Calculated properties

Task: estimate the DFT-HSE06 result for stannous chlorofluoride [P2$_{1}$/m, #11].
Answer: theoretical bandgap 4.0 eV

Q: What does DFT-r2SCAN give for BiCuSe$_{2}$ [R-3m, #166]?
A: The mean atomic volume is 22 Å3/atom.

Task: estimate the DFT-r2SCAN result for Zn$_{2}$TeS [I-42d, #122].
Answer: electronic contribution to the dielectric constant 6.78, minimum optical phonon frequency at q = 0 70 cm^-1 and maximum phonon frequency ω$_{max}$ at Γ (with NAC) 317 cm^-1

Task: estimate the an independent-particle absorption spectrum (r2SCAN+rVV10, shifted to HSE06's gap) result for Li$_{4}$SrP$_{2}$ [R-3m, #166].
Answer: photovoltaic efficiency limit for an absorber thickness of 50 nm 3.6 %, birefringence Δn at 589 nm 0.271, refractive index n (λ = 589 nm) 2.95 and theoretical absorption onset offset E$_{onset}$ − E$_{g}$ 1.09 eV